First-principles data

crystal & system & method & remark & quadrupole coupling eQVzz/h of ⁹¹Zr [MHz] & field-gradient asymmetry η \\
\hline
monoclinic zirconium dioxide & hydrogen in an interstitial position complexed with an aluminum-for-zirconium substitution, charge -1, spin 1/2, about C1 symmetry, nucleus: Zr with 7 O at 2.07 to 2.32 Å, 3.32 Å from the atom with the most spin & HSE06 & not checked against measurements; this charge is never the stable one & -24.7 & 0.23 \\